Relaxed structures from a DFT study of interstitial H at the Σ9 (221)[1-10] symmetric tilt grain boundary in diamond-cubic Si

They can include metastable forms and reference structures, such as a clean host or a free molecule. Learned potentials proposed many of the starting structures, and made any amorphous part.

A periodic cell (HSi204, net moment 1 μB), relaxed in r2SCAN:
205
Lattice="11.549 0 0 0 11.549 0 0 0 31.0026" pbc="T T T"
Si 2.879 6.942 0.268
Si 6.729 6.941 0.272
Si 10.579 6.941 0.272
Si 0.955 5.628 0.69
Si 4.804 5.628 0.69
Si 8.654 5.627 0.691
Si 0.954 10.054 1.252
Si 4.804 10.054 1.252
Si 8.654 10.054 1.251
Si 2.879 8.794 1.66
Si 6.729 8.794 1.662
Si 10.578 8.794 1.662
Si 2.88 1.536 2.107
Si 6.729 1.536 2.106
Si 10.579 1.536 2.106
Si 0.954 0.331 2.711
Si 4.804 0.331 2.71
Si 8.654 0.331 2.71
Si 0.955 4.837 2.913
Si 4.804 4.837 2.913
Si 8.654 4.837 2.915
Si 2.879 3.545 3.341
Si 6.729 3.544 3.341
Si 10.579 3.544 3.341
Si 2.879 8.046 3.901
Si 6.729 8.046 3.904
Si 10.579 8.046 3.904
Si 0.955 6.743 4.321
Si 4.804 6.743 4.321
Si 8.654 6.742 4.322
Si 0.955 11.218 4.929
Si 4.804 11.218 4.929
Si 8.654 11.217 4.929
Si 2.88 9.934 5.312
Si 6.729 9.935 5.316
Si 10.579 9.935 5.316
Si 2.879 2.888 5.644
Si 6.729 2.886 5.643
Si 10.579 2.886 5.643
Si 0.955 1.633 6.206
Si 4.804 1.633 6.206
Si 8.654 1.632 6.205
Si 0.955 6.086 6.595
Si 4.804 6.086 6.595
Si 8.654 6.085 6.597
Si 2.879 4.789 7.037
Si 6.728 4.788 7.036
Si 10.58 4.788 7.036
Si 2.88 9.296 7.555
Si 6.728 9.299 7.561
Si 10.579 9.299 7.561
Si 0.955 8.014 7.959
Si 4.804 8.014 7.959
Si 8.654 8.017 7.959
Si 0.955 0.982 8.486
Si 4.803 0.982 8.486
Si 8.654 0.98 8.485
Si 2.879 11.228 8.912
Si 6.728 11.233 8.92
Si 10.58 11.232 8.92
Si 2.88 4.136 9.318
Si 6.727 4.135 9.316
Si 10.581 4.135 9.316
Si 0.957 2.881 9.885
Si 4.802 2.881 9.885
Si 8.654 2.883 9.877
Si 0.955 7.377 10.204
Si 4.804 7.377 10.204
Si 8.654 7.381 10.204
Si 2.88 6.095 10.603
Si 6.73 6.098 10.592
Si 10.578 6.098 10.592
Si 2.88 10.568 11.18
Si 6.727 10.578 11.193
Si 10.581 10.578 11.193
Si 0.955 9.27 11.609
Si 4.805 9.27 11.609
Si 8.654 9.279 11.605
Si 0.961 2.222 12.192
Si 4.798 2.222 12.192
Si 8.654 2.227 12.179
Si 2.88 0.906 12.602
Si 6.729 0.935 12.6
Si 10.579 0.935 12.6
Si 2.879 5.43 12.824
Si 6.73 5.432 12.809
Si 10.578 5.432 12.809
Si 0.952 4.231 13.438
Si 4.807 4.231 13.438
Si 8.654 4.234 13.418
Si 0.947 8.511 13.847
Si 4.812 8.511 13.846
Si 8.654 8.544 13.844
Si 2.88 7.264 14.271
Si 6.743 7.269 14.252
Si 10.566 7.269 14.252
Si 2.879 0.025 14.791
Si 6.731 0.158 14.827
Si 10.576 0.159 14.826
H 2.881 2.691 15.208
Si 0.926 10.355 15.243
Si 4.833 10.355 15.243
Si 8.654 10.392 15.247
Si 0.93 4.632 15.792
Si 4.829 4.632 15.792
Si 8.654 4.628 15.775
Si 2.88 5.92 16.198
Si 6.74 5.955 16.192
Si 10.569 5.955 16.192
Si 2.88 1.725 16.445
Si 6.738 1.506 16.754
Si 10.57 1.506 16.754
Si 0.919 2.782 17.189
Si 4.84 2.782 17.189
Si 8.654 2.773 17.163
Si 0.957 10.05 17.6
Si 4.802 10.05 17.6
Si 8.654 10.021 17.607
Si 2.88 11.288 18.145
Si 6.737 11.233 18.211
Si 10.572 11.233 18.211
Si 2.88 6.733 18.413
Si 6.728 6.743 18.414
Si 10.58 6.743 18.414
Si 0.963 8.036 18.844
Si 4.797 8.036 18.844
Si 8.654 8.025 18.853
Si 0.951 3.521 19.421
Si 4.808 3.521 19.42
Si 8.654 3.525 19.402
Si 2.88 4.826 19.823
Si 6.729 4.833 19.821
Si 10.579 4.833 19.821
Si 6.731 0.349 20.429
Si 10.578 0.349 20.429
Si 2.88 0.368 20.381
Si 0.953 1.63 20.821
Si 4.806 1.63 20.821
Si 8.654 1.635 20.816
Si 0.956 8.684 21.143
Si 4.803 8.684 21.143
Si 8.654 8.681 21.151
Si 2.88 9.948 21.679
Si 6.73 9.936 21.709
Si 10.579 9.936 21.709
Si 2.88 5.477 22.097
Si 6.73 5.481 22.096
Si 10.578 5.481 22.096
Si 0.956 6.777 22.534
Si 4.803 6.777 22.534
Si 8.654 6.776 22.539
Si 0.956 2.26 23.066
Si 4.803 2.26 23.066
Si 8.654 2.263 23.061
Si 2.88 3.545 23.461
Si 6.728 3.546 23.458
Si 10.58 3.546 23.457
Si 2.88 10.588 23.97
Si 6.729 10.582 23.988
Si 10.579 10.582 23.988
Si 0.955 0.33 24.427
Si 4.804 0.33 24.427
Si 8.654 0.331 24.424
Si 0.955 7.423 24.814
Si 4.804 7.423 24.814
Si 8.654 7.422 24.818
Si 2.88 8.681 25.365
Si 6.729 8.677 25.377
Si 10.579 8.677 25.377
Si 2.879 4.175 25.706
Si 6.729 4.175 25.704
Si 10.579 4.175 25.704
Si 0.955 5.458 26.091
Si 4.804 5.458 26.091
Si 8.654 5.456 26.093
Si 0.955 0.98 26.701
Si 4.803 0.98 26.701
Si 8.654 0.981 26.7
Si 2.879 2.284 27.118
Si 6.729 2.284 27.116
Si 10.579 2.284 27.116
Si 2.879 9.329 27.673
Si 6.729 9.327 27.681
Si 10.579 9.327 27.681
Si 0.955 10.62 28.106
Si 4.804 10.62 28.106
Si 8.654 10.621 28.105
Si 0.954 6.113 28.311
Si 4.805 6.113 28.311
Si 8.654 6.112 28.312
Si 2.88 7.319 28.912
Si 6.729 7.317 28.917
Si 10.579 7.317 28.917
Si 2.879 3.023 29.361
Si 6.729 3.023 29.36
Si 10.579 3.023 29.36
Si 0.955 4.284 29.768
Si 4.804 4.284 29.768
Si 8.654 4.283 29.769
Si 0.955 11.403 30.331
Si 4.804 11.403 30.331
Si 8.654 11.403 30.331
Si 6.729 1.167 30.75
Si 10.579 1.167 30.75
Si 2.88 1.167 30.751

A periodic cell (HSi204, net moment 1 μB), relaxed in r2SCAN:
205
Lattice="11.549 0 0 0 11.549 0 0 0 31.0026" pbc="T T T"
Si 2.878 6.936 0.271
Si 6.728 6.936 0.271
Si 10.577 6.937 0.272
Si 0.953 5.623 0.69
Si 4.803 5.623 0.69
Si 8.653 5.623 0.69
Si 4.801 10.049 1.246
Si 0.952 10.05 1.249
Si 8.651 10.05 1.25
Si 2.876 8.79 1.659
Si 6.726 8.79 1.659
Si 10.576 8.791 1.66
Si 2.875 1.53 2.105
Si 6.726 1.531 2.105
Si 10.575 1.531 2.105
Si 0.95 0.325 2.711
Si 4.8 0.324 2.703
Si 8.65 0.326 2.709
Si 0.95 4.833 2.913
Si 4.8 4.833 2.913
Si 8.651 4.833 2.913
Si 2.875 3.54 3.338
Si 6.726 3.54 3.339
Si 10.575 3.539 3.34
Si 2.874 8.042 3.9
Si 6.725 8.043 3.9
Si 10.575 8.045 3.901
Si 0.949 6.74 4.317
Si 4.8 6.74 4.318
Si 8.651 6.741 4.317
Si 0.947 11.21 4.93
Si 4.798 11.208 4.919
Si 8.648 11.213 4.927
Si 2.873 9.928 5.314
Si 6.723 9.93 5.313
Si 10.57 9.928 5.32
Si 2.873 2.883 5.639
Si 6.724 2.883 5.64
Si 10.573 2.883 5.641
Si 0.949 1.628 6.203
Si 4.798 1.625 6.189
Si 8.648 1.629 6.203
Si 0.947 6.085 6.591
Si 4.799 6.085 6.592
Si 8.65 6.086 6.59
Si 2.873 4.788 7.028
Si 6.727 4.792 7.026
Si 10.573 4.786 7.031
Si 2.87 9.292 7.559
Si 6.721 9.295 7.557
Si 10.564 9.291 7.567
Si 0.943 8.011 7.96
Si 4.798 8.011 7.96
Si 8.636 8.005 7.968
Si 0.948 0.977 8.482
Si 4.797 0.967 8.461
Si 8.647 0.978 8.483
Si 2.871 11.225 8.915
Si 6.723 11.227 8.916
Si 10.571 11.229 8.92
Si 2.873 4.137 9.306
Si 6.73 4.139 9.301
Si 10.573 4.134 9.31
Si 4.808 2.88 9.825
Si 0.95 2.882 9.873
Si 8.65 2.882 9.873
Si 0.939 7.375 10.205
Si 4.796 7.378 10.207
Si 8.626 7.364 10.218
Si 2.87 6.099 10.589
Si 6.695 6.069 10.629
Si 10.559 6.095 10.592
Si 2.867 10.571 11.189
Si 6.723 10.571 11.191
Si 10.571 10.576 11.194
Si 0.944 9.27 11.609
Si 4.795 9.273 11.612
Si 8.645 9.269 11.609
Si 4.822 2.208 12.096
Si 0.961 2.236 12.177
Si 8.658 2.229 12.177
Si 2.891 0.935 12.58
Si 6.735 0.933 12.591
Si 10.584 0.938 12.6
Si 10.529 5.446 12.812
Si 2.821 5.461 12.81
Si 6.663 5.388 12.858
Si 8.614 4.229 13.431
Si 0.906 4.252 13.409
Si 4.56 4.075 13.555
Si 8.635 8.532 13.849
Si 0.939 8.544 13.856
Si 4.793 8.539 13.858
H 3.564 3.126 14.319
Si 2.864 7.287 14.265
Si 6.708 7.262 14.265
Si 10.563 7.279 14.264
Si 2.883 0.164 14.815
Si 6.722 0.165 14.826
Si 10.572 0.157 14.826
Si 0.953 10.402 15.243
Si 4.801 10.395 15.247
Si 8.643 10.391 15.243
Si 0.971 4.625 15.765
Si 8.676 4.625 15.785
Si 4.866 4.705 15.859
Si 10.598 5.94 16.193
Si 2.886 5.954 16.197
Si 6.79 5.982 16.227
Si 2.892 1.524 16.735
Si 10.581 1.511 16.748
Si 6.73 1.518 16.751
Si 0.96 2.77 17.155
Si 4.814 2.792 17.172
Si 8.658 2.77 17.17
Si 0.963 10.036 17.603
Si 4.808 10.032 17.606
Si 8.657 10.032 17.605
Si 2.888 11.247 18.203
Si 6.732 11.238 18.208
Si 10.584 11.236 18.207
Si 2.884 6.734 18.424
Si 6.75 6.748 18.449
Si 10.588 6.732 18.418
Si 0.961 8.03 18.846
Si 4.81 8.027 18.847
Si 8.673 8.035 18.86
Si 0.962 3.515 19.399
Si 4.813 3.518 19.416
Si 8.661 3.517 19.41
Si 2.885 4.82 19.822
Si 6.738 4.823 19.83
Si 10.587 4.821 19.822
Si 2.885 0.347 20.426
Si 6.735 0.345 20.429
Si 10.585 0.345 20.428
Si 0.96 1.628 20.814
Si 4.81 1.626 20.823
Si 8.66 1.626 20.819
Si 0.961 8.678 21.15
Si 4.81 8.677 21.149
Si 8.667 8.682 21.159
Si 2.885 9.933 21.707
Si 6.736 9.931 21.709
Si 10.589 9.936 21.715
Si 2.884 5.472 22.098
Si 6.736 5.473 22.104
Si 10.585 5.472 22.098
Si 0.96 6.771 22.536
Si 4.809 6.77 22.536
Si 8.661 6.771 22.539
Si 0.959 2.257 23.061
Si 4.809 2.257 23.067
Si 8.659 2.257 23.064
Si 2.883 3.54 23.461
Si 6.734 3.54 23.463
Si 10.583 3.54 23.461
Si 2.884 10.578 23.988
Si 6.733 10.578 23.989
Si 10.585 10.58 23.993
Si 0.96 0.328 24.427
Si 4.808 0.325 24.428
Si 8.658 0.326 24.427
Si 0.958 7.417 24.816
Si 4.807 7.417 24.816
Si 8.658 7.417 24.818
Si 2.882 8.671 25.377
Si 6.732 8.671 25.377
Si 10.583 8.672 25.378
Si 2.882 4.17 25.707
Si 6.732 4.17 25.709
Si 10.582 4.17 25.706
Si 0.957 5.452 26.093
Si 4.806 5.452 26.093
Si 8.657 5.452 26.094
Si 0.958 0.977 26.702
Si 4.806 0.976 26.702
Si 8.656 0.976 26.702
Si 2.882 2.28 27.119
Si 6.731 2.279 27.119
Si 10.581 2.279 27.118
Si 2.881 9.322 27.68
Si 6.73 9.322 27.68
Si 10.58 9.322 27.681
Si 0.956 10.616 28.105
Si 4.805 10.616 28.104
Si 8.655 10.615 28.105
Si 0.955 6.108 28.312
Si 4.805 6.108 28.312
Si 8.655 6.108 28.313
Si 2.88 7.313 28.916
Si 6.73 7.313 28.916
Si 10.579 7.313 28.917
Si 2.879 3.02 29.361
Si 6.729 3.019 29.361
Si 10.579 3.019 29.361
Si 0.954 4.28 29.768
Si 4.804 4.28 29.769
Si 8.654 4.279 29.769
Si 0.953 11.399 30.33
Si 4.803 11.399 30.328
Si 8.653 11.399 30.33
Si 2.878 1.163 30.749
Si 6.728 1.163 30.749
Si 10.578 1.163 30.75

A periodic cell (HSi204, net moment 1 μB), relaxed in r2SCAN:
205
Lattice="11.549 0 0 0 11.549 0 0 0 31.0026" pbc="T T T"
Si 2.892 6.957 0.321
Si 6.74 6.957 0.321
Si 10.591 6.957 0.316
Si 0.967 5.648 0.739
Si 4.816 5.645 0.746
Si 8.665 5.648 0.739
Si 0.966 10.071 1.294
Si 4.816 10.073 1.293
Si 8.666 10.071 1.294
Si 2.892 8.814 1.704
Si 6.74 8.814 1.704
Si 10.591 8.812 1.703
Si 2.891 1.554 2.146
Si 6.741 1.554 2.146
Si 10.591 1.552 2.149
Si 4.816 0.35 2.749
Si 0.967 0.348 2.75
Si 8.665 0.348 2.75
Si 0.966 4.854 2.958
Si 4.816 4.855 2.964
Si 8.665 4.854 2.958
Si 2.891 3.561 3.381
Si 6.741 3.561 3.381
Si 10.59 3.561 3.38
Si 2.892 8.065 3.943
Si 6.74 8.065 3.943
Si 10.59 8.064 3.942
Si 0.967 6.763 4.359
Si 4.816 6.763 4.362
Si 8.665 6.763 4.359
Si 0.967 11.233 4.965
Si 4.816 11.235 4.965
Si 8.666 11.233 4.965
Si 2.892 9.954 5.353
Si 6.74 9.954 5.353
Si 10.591 9.953 5.352
Si 2.891 2.902 5.68
Si 6.741 2.902 5.68
Si 10.59 2.903 5.679
Si 0.966 1.648 6.239
Si 4.816 1.649 6.241
Si 8.666 1.648 6.239
Si 0.968 6.106 6.63
Si 4.816 6.105 6.632
Si 8.665 6.106 6.63
Si 2.891 4.807 7.066
Si 6.741 4.807 7.066
Si 10.591 4.81 7.062
Si 2.892 9.318 7.596
Si 6.74 9.318 7.596
Si 10.591 9.317 7.595
Si 0.968 8.036 7.991
Si 4.816 8.034 7.993
Si 8.665 8.036 7.991
Si 0.966 0.993 8.514
Si 4.816 0.995 8.519
Si 8.666 0.993 8.514
Si 2.892 11.246 8.958
Si 6.741 11.246 8.958
Si 10.591 11.246 8.956
Si 2.891 4.153 9.342
Si 6.742 4.153 9.342
Si 10.591 4.158 9.336
Si 0.963 2.901 9.892
Si 4.816 2.9 9.903
Si 8.67 2.901 9.892
Si 0.969 7.399 10.234
Si 4.817 7.397 10.235
Si 8.665 7.399 10.234
Si 2.892 6.115 10.62
Si 6.742 6.115 10.62
Si 10.591 6.121 10.614
Si 2.892 10.589 11.232
Si 6.741 10.589 11.232
Si 10.591 10.588 11.229
Si 0.967 9.286 11.647
Si 4.817 9.283 11.65
Si 8.666 9.286 11.647
Si 0.959 2.241 12.185
Si 4.817 2.243 12.202
Si 8.674 2.241 12.185
Si 10.591 0.945 12.632
Si 2.884 0.959 12.621
Si 6.75 0.959 12.621
Si 2.889 5.45 12.835
Si 6.744 5.45 12.835
Si 10.591 5.457 12.829
Si 0.959 4.24 13.422
Si 4.817 4.247 13.438
Si 8.674 4.24 13.422
Si 0.965 8.538 13.888
Si 4.817 8.54 13.893
Si 8.669 8.538 13.888
Si 2.888 7.277 14.296
Si 6.745 7.277 14.296
Si 10.591 7.275 14.299
Si 2.877 0.183 14.844
Si 6.758 0.183 14.844
Si 10.592 0.162 14.861
Si 4.817 10.445 15.217
Si 0.968 10.396 15.275
Si 8.667 10.396 15.275
Si 0.945 4.583 15.774
Si 4.817 4.607 15.796
Si 8.689 4.583 15.774
Si 2.861 5.888 16.185
Si 6.772 5.888 16.185
Si 10.591 5.92 16.218
Si 2.891 1.496 16.794
Si 6.743 1.496 16.794
Si 10.591 1.496 16.796
Si 0.965 2.757 17.201
Si 4.817 2.758 17.194
Si 8.669 2.757 17.201
Si 4.817 10.04 17.541
Si 0.964 10.019 17.634
Si 8.67 10.019 17.634
Si 2.894 11.205 18.245
Si 6.739 11.205 18.245
Si 10.591 11.221 18.251
Si 2.844 6.673 18.385
Si 6.79 6.674 18.385
Si 10.591 6.718 18.448
Si 4.817 7.883 18.373
Si 0.969 8.017 18.875
Si 8.665 8.017 18.875
Si 0.969 3.517 19.443
Si 4.817 3.51 19.436
Si 8.664 3.517 19.443
Si 2.9 4.82 19.861
Si 6.734 4.82 19.861
Si 10.591 4.819 19.863
H 4.817 8.415 19.991
Si 2.899 0.341 20.464
Si 6.735 0.341 20.464
Si 10.591 0.343 20.468
Si 0.971 1.625 20.854
Si 4.817 1.628 20.859
Si 8.663 1.625 20.854
Si 0.97 8.675 21.188
Si 8.663 8.675 21.188
Si 4.817 8.79 21.568
Si 10.591 9.932 21.752
Si 2.84 9.983 21.824
Si 6.793 9.983 21.824
Si 2.889 5.481 22.138
Si 6.744 5.481 22.138
Si 10.591 5.479 22.138
Si 0.966 6.777 22.582
Si 8.667 6.777 22.581
Si 4.816 6.743 22.66
Si 0.967 2.264 23.104
Si 4.817 2.266 23.106
Si 8.666 2.264 23.104
Si 2.891 3.55 23.503
Si 6.742 3.55 23.503
Si 10.591 3.549 23.501
Si 10.591 10.59 24.037
Si 2.866 10.617 24.085
Si 6.767 10.617 24.085
Si 4.817 0.344 24.481
Si 0.947 0.358 24.502
Si 8.686 0.358 24.503
Si 0.966 7.43 24.863
Si 4.816 7.417 24.913
Si 8.667 7.429 24.863
Si 2.887 8.684 25.436
Si 6.745 8.684 25.436
Si 10.591 8.684 25.424
Si 2.891 4.182 25.752
Si 6.742 4.182 25.752
Si 10.591 4.183 25.75
Si 0.966 5.465 26.139
Si 8.666 5.465 26.139
Si 4.816 5.452 26.173
Si 0.955 1.005 26.77
Si 4.816 0.997 26.753
Si 8.678 1.005 26.77
Si 2.89 2.297 27.17
Si 6.743 2.297 27.17
Si 10.591 2.313 27.188
Si 2.889 9.339 27.735
Si 6.743 9.339 27.735
Si 10.591 9.338 27.727
Si 0.963 10.633 28.155
Si 4.816 10.632 28.151
Si 8.668 10.633 28.155
Si 0.967 6.124 28.358
Si 4.816 6.117 28.382
Si 8.665 6.124 28.358
Si 2.89 7.329 28.968
Si 6.742 7.329 28.968
Si 10.591 7.329 28.961
Si 2.891 3.04 29.411
Si 6.741 3.04 29.411
Si 10.591 3.05 29.423
Si 0.969 4.302 29.822
Si 4.816 4.293 29.835
Si 8.663 4.302 29.822
Si 0.964 11.419 30.376
Si 4.816 11.419 30.373
Si 8.668 11.419 30.376
Si 2.89 1.181 30.793
Si 6.742 1.181 30.793
Si 10.59 1.184 30.796

A periodic cell (HSi204), relaxed in r2SCAN:
205
Lattice="11.549 0 0 0 11.549 0 0 0 31.0026" pbc="T T T"
Si 2.906 6.921 0.264
Si 6.756 6.921 0.263
Si 10.606 6.922 0.264
Si 0.981 5.609 0.684
Si 4.831 5.608 0.682
Si 8.681 5.609 0.682
Si 0.979 10.038 1.243
Si 4.83 10.037 1.243
Si 8.679 10.037 1.243
Si 2.904 8.779 1.651
Si 6.755 8.777 1.652
Si 10.604 8.778 1.653
Si 2.905 1.521 2.096
Si 6.755 1.521 2.096
Si 10.604 1.521 2.097
Si 0.98 0.316 2.701
Si 4.83 0.316 2.7
Si 8.679 0.315 2.7
Si 0.979 4.824 2.909
Si 4.829 4.823 2.907
Si 8.679 4.823 2.907
Si 2.904 3.529 3.332
Si 6.754 3.53 3.331
Si 10.604 3.53 3.333
Si 2.902 8.037 3.892
Si 6.753 8.034 3.894
Si 10.603 8.035 3.896
Si 0.979 6.733 4.313
Si 4.825 6.734 4.308
Si 8.678 6.731 4.312
Si 0.979 11.207 4.92
Si 4.828 11.207 4.919
Si 8.678 11.206 4.918
Si 2.903 9.925 5.307
Si 6.753 9.925 5.306
Si 10.603 9.925 5.308
Si 2.903 2.875 5.634
Si 6.752 2.877 5.633
Si 10.603 2.877 5.636
Si 0.978 1.622 6.199
Si 4.828 1.622 6.196
Si 8.678 1.621 6.194
Si 0.978 6.081 6.588
Si 4.822 6.083 6.582
Si 8.676 6.079 6.586
Si 2.9 4.78 7.023
Si 6.745 4.787 7.014
Si 10.603 4.783 7.024
Si 2.903 9.293 7.553
Si 6.753 9.293 7.551
Si 10.602 9.293 7.554
Si 4.828 8.011 7.949
Si 8.677 8.01 7.949
Si 0.98 8.011 7.954
Si 0.977 0.972 8.48
Si 4.828 0.973 8.476
Si 8.675 0.974 8.473
Si 2.903 11.225 8.915
Si 6.753 11.224 8.913
Si 10.601 11.225 8.917
Si 2.897 4.131 9.303
Si 6.736 4.143 9.289
Si 10.601 4.135 9.304
Si 8.659 2.896 9.837
Si 0.973 2.875 9.871
Si 4.822 2.877 9.864
Si 0.98 7.38 10.201
Si 4.829 7.378 10.195
Si 8.678 7.375 10.193
Si 2.907 6.093 10.581
Si 6.751 6.096 10.581
Si 10.604 6.098 10.585
Si 2.909 10.569 11.189
Si 6.754 10.569 11.186
Si 10.599 10.568 11.194
Si 0.982 9.276 11.61
Si 4.833 9.267 11.608
Si 8.676 9.265 11.602
Si 8.646 2.254 12.131
Si 0.973 2.225 12.181
Si 4.828 2.211 12.165
Si 10.557 0.97 12.539
Si 2.898 0.922 12.595
Si 6.753 0.925 12.591
Si 2.929 5.406 12.791
Si 6.759 5.436 12.801
Si 10.61 5.443 12.805
Si 0.986 4.237 13.407
Si 4.848 4.21 13.408
Si 8.684 4.237 13.406
Si 1.016 8.459 13.826
Si 8.685 8.521 13.839
Si 4.837 8.528 13.851
Si 2.938 7.224 14.247
Si 6.758 7.263 14.257
Si 10.608 7.268 14.273
Si 2.982 0.162 14.829
Si 6.746 0.151 14.821
Si 10.26 0.357 14.775
H 0.031 10.999 14.942
Si 8.606 10.356 15.248
Si 1.368 10.145 15.348
Si 4.851 10.374 15.254
Si 0.988 4.606 15.762
Si 4.839 4.591 15.767
Si 8.684 4.606 15.767
Si 2.917 5.906 16.186
Si 6.758 5.917 16.183
Si 10.611 5.915 16.192
Si 2.913 1.483 16.763
Si 6.763 1.485 16.754
Si 10.582 1.518 16.772
Si 0.985 2.746 17.143
Si 4.84 2.741 17.166
Si 8.666 2.769 17.181
Si 4.845 10.006 17.603
Si 8.676 10.002 17.599
Si 1.03 9.981 17.654
Si 2.933 11.21 18.222
Si 6.765 11.207 18.208
Si 10.614 11.184 18.155
Si 2.921 6.696 18.411
Si 6.76 6.701 18.411
Si 10.612 6.702 18.417
Si 4.84 7.998 18.838
Si 8.685 7.993 18.835
Si 0.996 7.974 18.87
Si 0.983 3.486 19.392
Si 4.837 3.489 19.406
Si 8.677 3.501 19.419
Si 2.911 4.788 19.815
Si 6.753 4.801 19.827
Si 10.611 4.793 19.82
Si 2.922 0.323 20.436
Si 6.766 0.317 20.425
Si 10.621 0.305 20.387
Si 0.987 1.595 20.802
Si 4.847 1.601 20.819
Si 8.697 1.591 20.803
Si 4.838 8.648 21.141
Si 8.687 8.649 21.137
Si 0.99 8.642 21.16
Si 2.915 9.902 21.706
Si 6.762 9.902 21.702
Si 10.613 9.903 21.691
Si 2.91 5.443 22.092
Si 6.758 5.45 22.098
Si 10.611 5.445 22.095
Si 0.987 6.738 22.543
Si 4.833 6.745 22.533
Si 8.686 6.745 22.528
Si 0.984 2.228 23.049
Si 4.84 2.232 23.062
Si 8.691 2.224 23.051
Si 2.91 3.511 23.452
Si 6.767 3.513 23.452
Si 10.611 3.512 23.454
Si 2.912 10.551 23.985
Si 6.761 10.55 23.981
Si 10.61 10.553 23.974
Si 0.985 0.3 24.416
Si 4.837 0.3 24.421
Si 8.686 0.299 24.419
Si 0.986 7.391 24.818
Si 4.833 7.393 24.811
Si 8.685 7.394 24.808
Si 2.91 8.647 25.375
Si 6.759 8.646 25.371
Si 10.609 8.649 25.367
Si 2.909 4.145 25.697
Si 6.763 4.146 25.698
Si 10.609 4.146 25.699
Si 0.985 5.426 26.091
Si 4.835 5.426 26.084
Si 8.685 5.429 26.086
Si 0.984 0.953 26.691
Si 4.835 0.954 26.695
Si 8.684 0.953 26.693
Si 2.909 2.256 27.11
Si 6.76 2.257 27.111
Si 10.608 2.256 27.111
Si 2.908 9.302 27.676
Si 6.758 9.301 27.673
Si 10.608 9.303 27.671
Si 0.983 10.596 28.098
Si 4.834 10.595 28.099
Si 8.683 10.595 28.098
Si 0.983 6.087 28.308
Si 4.833 6.087 28.303
Si 8.683 6.089 28.304
Si 2.909 7.293 28.909
Si 6.757 7.293 28.908
Si 10.608 7.295 28.908
Si 2.907 3.002 29.352
Si 6.758 3.002 29.352
Si 10.607 3.002 29.352
Si 0.982 4.261 29.765
Si 4.832 4.261 29.762
Si 8.682 4.262 29.762
Si 0.981 11.384 30.322
Si 4.832 11.383 30.323
Si 8.681 11.382 30.322
Si 2.906 1.146 30.741
Si 6.756 1.147 30.741
Si 10.605 1.147 30.742
